Calculated properties

Calculations on Li2SiSe3 in Cmc21 with DFT-r2SCAN yield an average volume per atom of 23.1 Å^3/atom.

Calculations on NaTl3Th2Te6 in C2/m with r²SCAN+rVV10 yield a D_calc of 7.16 g/cc, a decomposition energy (negative if stable) of 3 meV per atom and a cohesive energy per atom of 4.02 eV atom⁻¹.